Simulation summary

A complex of the Ga vacancy and substitutional S on the As site in GaAs (minimum-energy configuration at every charge state) was studied in DD-r2SCAN (remark: the spin is unsure), where its P_min (q = 0), lowest principal value of the elastic dipole tensor Pij (P > 0 for expansion) equals -9.8 eV, its middle principal value of the elastic dipole tensor Pij at q = 0 (positive = expands the crystal) equals -9.8 eV and its P1 in the 0 charge state (elastic dipole principal values ordered P1 ≥ P2 ≥ P3, positive for dilatation of the crystal) equals -0.2 eV.

A complex of substitutional Zr on the Ga site and substitutional Li on the Ga site in monoclinic Ga2O3 (minimum-energy configuration at every charge state) was studied in r2SCAN meta-GGA (remark: not checked against measurements), where its lowest eigenvalue of the elastic dipole tensor in charge state -1, with the Fermi level at the VBM (positive for lattice expansion) equals 11.4 eV, its middle eigenvalue of the elastic dipole tensor, charge state -1, EF at the valence band maximum (positive for lattice expansion) equals 12.1 eV and its largest principal value of the elastic dipole tensor in charge state -1 with the Fermi level at the VBM (positive for lattice expansion) equals 13.5 eV.

Within r2SCAN meta-GGA, a complex of substitutional Sn and substitutional Se in Si (minimum-energy configuration at every charge state) is found to have a lowest eigenvalue of the elastic dipole tensor in charge state +1, with the Fermi level at the VBM (positive for lattice expansion) of 7.6 eV, a middle eigenvalue of the elastic dipole tensor, charge state +1, EF at the valence band maximum (positive for lattice expansion) of 11.2 eV and a largest principal value of the elastic dipole tensor in charge state +1 with the Fermi level at the VBM (positive for lattice expansion) of 11.2 eV.

Within HSE06 hybrid DFT, a complex of substitutional Sn on the Hf site and substitutional Sn on the Hf site in monoclinic HfO2 (minimum-energy configuration at every charge state) (remark: not checked against measurements) is found to have a P_min (q = 0), lowest principal value of the elastic dipole tensor Pij (P > 0 for expansion) of -3.2 eV, a middle principal value of the elastic dipole tensor Pij at q = 0 (positive = expands the crystal) of -1.4 eV and a P1 in the 0 charge state (elastic dipole principal values ordered P1 ≥ P2 ≥ P3, positive for dilatation of the crystal) of 5.0 eV.

Within r2SCAN meta-GGA, Li on Al's site next to S on N's site in wurtzite AlN [P63mc] (in its lowest form at each charge) (remark: not checked against measurements) is found to have a lowest eigenvalue of the elastic dipole tensor in charge state -1, with the Fermi level at the VBM (positive for lattice expansion) of 9.8 eV, a middle eigenvalue of the elastic dipole tensor, charge state -1, EF at the valence band maximum (positive for lattice expansion) of 20.4 eV and a largest principal value of the elastic dipole tensor in charge state -1 with the Fermi level at the VBM (positive for lattice expansion) of 21.5 eV.

F on O's site next to a vacancy of Si in ZrSiO4 [I41/amd] (in its lowest form at each charge) was studied in r2SCAN meta-GGA (remark: the supercell may bias an open shell's anisotropy; not checked against measurements), where its P_min (q = 0), lowest principal value of the elastic dipole tensor Pij (P > 0 for expansion) equals -0.1 eV, its middle principal value of the elastic dipole tensor Pij at q = 0 (positive = expands the crystal) equals 3.5 eV and its P1 in the 0 charge state (elastic dipole principal values ordered P1 ≥ P2 ≥ P3, positive for dilatation of the crystal) equals 7.6 eV.

Within r2SCAN meta-GGA, a complex of substitutional N on the O site and substitutional Hf on the Si site in α-quartz SiO2 [P3221] (minimum-energy configuration at every charge state) (remark: the pair may not be bound; the supercell may bias an open shell's anisotropy; not checked against measurements) is found to have a P_min (q = 0), lowest principal value of the elastic dipole tensor Pij (P > 0 for expansion) of 1.0 eV, a middle principal value of the elastic dipole tensor Pij at q = 0 (positive = expands the crystal) of 5.0 eV and a P1 in the 0 charge state (elastic dipole principal values ordered P1 ≥ P2 ≥ P3, positive for dilatation of the crystal) of 11.4 eV.

Within r2SCAN meta-GGA, a complex of substitutional Ti on the Si site and substitutional Cl on the C site in 4H-SiC (minimum-energy configuration at every charge state) (remark: not checked against measurements) is found to have a lowest eigenvalue of the elastic dipole tensor in charge state +2, with the Fermi level at the VBM (positive for lattice expansion) of 5.1 eV, a middle eigenvalue of the elastic dipole tensor, charge state +2, EF at the valence band maximum (positive for lattice expansion) of 29.4 eV and a largest principal value of the elastic dipole tensor in charge state +2 with the Fermi level at the VBM (positive for lattice expansion) of 31.3 eV.

Within r2SCAN meta-GGA, interstitial In in θ-Al2O3 [C2/m] (in the lowest form on its migration path) (remark: a rival form or path lies close; not checked against measurements) is found to have a lowest eigenvalue of the elastic dipole tensor in charge state +1, with the Fermi level at the VBM (positive for lattice expansion) of 29.0 eV, a middle eigenvalue of the elastic dipole tensor, charge state +1, EF at the valence band maximum (positive for lattice expansion) of 29.1 eV and a largest principal value of the elastic dipole tensor in charge state +1 with the Fermi level at the VBM (positive for lattice expansion) of 51.4 eV.

A complex of a N-on-O antisite defect and substitutional Al on the Si site in Si2N2O [Cmc21] (minimum-energy configuration at every charge state) was studied in r2SCAN meta-GGA (remark: the supercell may bias an open shell's anisotropy; not checked against measurements), where its P_min (q = 0), lowest principal value of the elastic dipole tensor Pij (P > 0 for expansion) equals 7.3 eV, its middle principal value of the elastic dipole tensor Pij at q = 0 (positive = expands the crystal) equals 8.7 eV and its P1 in the 0 charge state (elastic dipole principal values ordered P1 ≥ P2 ≥ P3, positive for dilatation of the crystal) equals 9.9 eV.

A complex of an interstitial Li atom and substitutional Mg on the Ga site in GaN (minimum-energy configuration at every charge state) was studied in HSE06 hybrid DFT (remark: not checked against measurements), where its P_min (q = 0), lowest principal value of the elastic dipole tensor Pij (P > 0 for expansion) equals 6.7 eV, its middle principal value of the elastic dipole tensor Pij at q = 0 (positive = expands the crystal) equals 8.5 eV and its P1 in the 0 charge state (elastic dipole principal values ordered P1 ≥ P2 ≥ P3, positive for dilatation of the crystal) equals 9.8 eV.